r²SCAN+rVV10 on rescaled rev-vdW-DF2 geometries gives substitutional I at the Nb site 4.1 Å below the Si-terminated NbSi2(10-12) surface (I moves off-site on relaxation) (remark: the same calculation in rev-vdW-DF2 missed its lab check on pure metals; a host atom moved far off its site) a substitution energy of I for Nb (I referenced to gas-phase HI minus ½ H2, Nb to solid Nb) of 6.58 eV.